{"compound": "ScGaN2", "space_group": "P3m1", "system": "-2% biaxial strain in the (11-20) plane", "method": "PET-OMAD-S (machine-learned potential)", "energy relative to the unstrained cell [meV/atom]": 7.151, "mean in-plane stress, positive in tension [GPa]": -4.328}
{"compound": "Fe3Ni2", "space_group": "C2/m", "system": "-1.2% biaxial strain in the (100) plane", "method": "CHGNet 0.3.0 (machine-learned potential)", "remark": "doubtful: this method may have relaxed the cell to another structure than the given one", "energy relative to the unstrained cell [meV/atom]": 1.929, "mean in-plane stress, positive in tension [GPa]": -1.996}
{"compound": "GdPt2AgZn2", "space_group": "Imm2", "system": "-2.4% biaxial strain in the (001) plane", "method": "PET-OMat-S (machine-learned potential)", "energy relative to the unstrained cell [meV/atom]": 11.52, "mean in-plane stress, positive in tension [GPa]": -4.617}
{"compound": "alpha-cristobalite SiO2", "system": "(100) in-plane biaxial strain of -1%", "method": "PW91", "energy relative to the unstrained cell [meV/atom]": 0.694, "mean in-plane stress, positive in tension [GPa]": -0.671}
{"compound": "CuZr", "space_group": "Cm", "system": "+2% biaxial strain in the (010) plane, other dimensions held", "method": "PET-OMAD-S (machine-learned potential)", "energy relative to the unstrained cell [meV/atom]": 9.950, "mean in-plane stress, positive in tension [GPa]": 4.510}
{"compound": "w-AlN", "system": "uniaxial [11-20] strain of -1.5%", "method": "GGA-PBEsol", "energy relative to the unstrained cell [meV/atom]": 2.487, "uniaxial stress, positive in tension [GPa]": -4.808}
{"compound": "thortveitite-type In2Ge2O7", "space_group": "C2/m", "system": "+3.6% biaxial strain in the (010) plane", "method": "PET-MAD-S 1.6 (machine-learned potential)", "energy relative to the unstrained cell [meV/atom]": 21.78, "mean in-plane stress, positive in tension [GPa]": 7.498}
{"compound": "WSSe", "space_group": "R3m, No. 160", "system": "(0001) in-plane biaxial strain of -0.75%", "method": "GFN1-xTB (tight binding)", "energy relative to the unstrained cell [meV/atom]": 1.379, "mean in-plane stress, positive in tension [GPa]": -1.718}